{"formula": "transition state of the first step in aqueous-phase Ga-N cleavage of the GaN model compound GaF2(H2O)-NHGa(OH)2(H2O) by HF plus H3O⁺", "case": "3 further explicit waters, etchant at 1 mol/L, its parts already together, a path on which the metal first binds the new group; at this point: Ga-F forms and H transfer", "xc": "B3LYP-D4/C-PCM", "internuclear distance of the scissile Ga–N bond to the leaving group [angstrom]": 1.944, "imaginary-mode frequency νi (magnitude) [1/cm]": 80, "internuclear distance of the nascent Ga–F bond [angstrom]": 2.624, "angle of the bond being formed to the leaving-group bond [degrees]": 77}
{"formula": "the intermediate in the aqueous cleavage of the Ga-N bond of Ga(NH2)2(NH3)-NHGa(NH2)2(NH3) (a cluster model of GaN) by HF2⁻", "case": "3 further explicit waters, etchant at 1 mol/L, a path on which the metal first binds the new group; at this point: with the bond whole and a new group other than water on the metal", "xc": "B3LYP-D4/C-PCM", "internuclear distance of the scissile Ga–N bond to the leaving group [angstrom]": 2.066}